Computed values

Task: estimate the HISS result for an O vacancy near the interface of amorphous Al2O3 on β-Ga2O3(-201) (3.1 Å into the β-Ga2O3 from interface 2, at a site bonded to 3 Ga) (remark: one site in one model; shallow levels aren't counted).
Answer: stable charge with the Fermi level at the VBM of β-Ga2O3 2 e and stable charge with the Fermi level at the CBM of β-Ga2O3 0.00 e